{"compound": "C_i at the asymmetric 22° GB (10 -9 -1 7)/(5 -11 6 7), hcp Ru", "system": "site 20 of 101, sorted from most to least stable with an ML potential, 0.84 solute atoms nm⁻²", "method": "r²SCAN", "remark": "not checked against measurements", "segregation energy from its most stable site in bulk Ru (negative if bound) [eV]": -1.33}